According to rev-vdW-DF2, the reaction RuO(Cp)* → RuO* + (Cp)* on Ru(10-15) (remark: the barrier may be too low, as DFT didn't follow the whole path) has a Ru-C bond length in the transition state (breaking bond) of 2.59 Å, an imaginary frequency of the transition state (magnitude, rigid slab) of 62 cm-1, a Bader charge on the adsorbate in the transition state (net) of -0.91 e and a ZPE correction to E_a,fwd of -0.05 eV.